Calculated properties

| formula | symmetry | system | theory | remark | result | expt. |
|---|---|---|---|---|---|---|
| PdPtAgS3 | C2/m, monoclinic | - | GGA-PBEsol | - | E_form -0.33 eV/atom | - |
| CoNiAgCu | Pmm2 | - | MS-B86bl | - | V/N 12.7 Å^3/atom | - |
| MgZnSn2As4 | I-4 | - | PET-OMat-S (machine-learned potential) | - | lowest zone-center optical phonon frequency (negative if imaginary) 57.16 1/cm; Tr(κ_L)/3 at room temperature 9.015 W m-1 K-1; lattice thermal conductivity perpendicular to the c axis at room temperature 8.853 W m-1 K-1; c-axis κ_lat at room temperature 9.337 W m-1 K-1; lattice thermal conductivity (κ_xx + κ_yy + κ_zz)/3 at room temperature with one isotope per element 9.207 W m-1 K-1 | - |
| La2Pd2O5 | P42/m, tetragonal | - | GGA-PBEsol | - | calculated E_g^dir 1.377 eV | - |
| CuAu-I-type PtMn | - | +0.8% uniaxial strain along [001] | r²SCAN | doubtful: the run may have ended in a false, metastable or unconverged electronic or spin state | unit-cell parameter a 2.832 Å; length of lattice vector c 3.690 Å | unstrained PtMn (β', CuAu I type (L1_0), P4/mmm): a = 2.83 Å (primitive tetragonal cell) |
| CdSn2O2Br2 | C2/m, monoclinic | - | LDA | - | hole conductivity effective mass (directional harmonic mean) 0.851 m₀ | - |
| PbSbTe3 | P21/m, monoclinic | - | HSE12+SOC | - | calculated bandgap 0.00 eV | - |
| NaAg3HfS4 | P-43m, cubic | - | GGA-PBEsol | - | elastic stiffness c44 9.93 GPa; Poisson's ratio (Voigt–Reuss–Hill average) 0.339; longitudinal acoustic velocity (polycrystalline average) 3.412 km/s; transverse wave speed c_T in a polycrystalline solid 1.685 km/s; Debye temperature (elastic) 194.5 K | - |
| chalcopyrite AgAlS2 | I-42d | - | r²SCAN | - | lowest zone-center optical phonon frequency (negative if imaginary) 37.02 1/cm; ⟨ε_∞⟩ 5.263; isotropically averaged refractive index n(λ → ∞) 2.294; extraordinary minus ordinary refractive index -0.076 | refractive index 2.3 (chalcopyrite) |
| KNaMg2As2 | P4mm, tetragonal | - | LDA | - | E_form -0.68 eV/atom | - |
| Na3MnH6 | R-3, rhombohedral | - | GGA-PBEsol | - | maximum local spin moment 1.686 μ_B | - |
| Zn3CuO4 | Pm-3m, cubic | - | HSE06+D3(BJ) | - | transverse wave speed c_T in a polycrystalline solid 2.967 km/s; Debye temperature (elastic) 471.8 K | - |
| Hf2TaVC4 | I4/mmm, tetragonal | on the lattice of Hf2TaNbC4 | HSE | - | calculated bandgap 0.00 eV | - |
| CdSe | P42/mnm, tetragonal | - | r²SCAN+D3(BJ)-ATM | without LO-TO splitting | highest phonon wavenumber at q = 0 (without LO–TO splitting) 196 1/cm | - |
| Hf2TiN2 | R-3m, rhombohedral | - | OFR2 | - | average DOS within approximately ±0.2 eV of the Fermi level 0.453 states/eV per atom | - |
| ordered Cd0.75Hg0.25Te | R3m, rhombohedral | at 1 GPa | HSE | - | unit-cell parameter a 4.606 Å; length of lattice vector c 45.09 Å; calculated density 6.305 g/cm3; average nearest-neighbour interatomic distance 2.819 Å; smallest first-neighbour distance of cadmium 2.818 Å; longest center-to-vertex distance in the Cd coordination polyhedron 2.823 Å | - |
| LuCo2Ge2 | I4/mmm, tetragonal | - | MS-B86bl | - | average DOS within approximately ±0.2 eV of the Fermi level 0.412 states/eV per atom | - |
| Cu2GeS3 | Cmc21, orthorhombic | - | EV93 | - | average electron effective mass 0.18 m₀ | - |
| Sr2PtPd3 | R-3m, rhombohedral | +1.6% biaxial strain in the (10-10) plane | PET-MAD-S 1.6 (machine-learned potential) | - | V/N 20.5 Å^3/atom | - |
| In2Al3PAs4 | I-4m2, tetragonal | at 2 GPa | PET-OMAD-S (machine-learned potential) | - | V/N 23.6 Å^3/atom | - |
| PtAu2Cu9 | P-3m1 | - | GGA-PBEsol | without LO-TO splitting | highest phonon wavenumber at q = 0 (without LO–TO splitting) 233 1/cm | - |
| RbCN | Pmmn | - | revPBE0 | - | V/N 28.5 Å^3/atom | - |
| CsNa2BiBr6 | R3 | -1.2% biaxial strain in the (0001) plane | GGA-PBEsol | - | strain-induced change in total energy 0.721 meV atom⁻¹; direction-averaged in-plane stress σ_ip (positive for tension) -0.284 GPa | - |
| α-AgGaO2 | R-3m, rhombohedral | +2% uniaxial strain along [11-20], other dimensions held | DD-r²SCANH | - | calculated bandgap 2.44 eV | unstrained AgGaO2 (α, delafossite, R-3m): band gap 2.38 eV |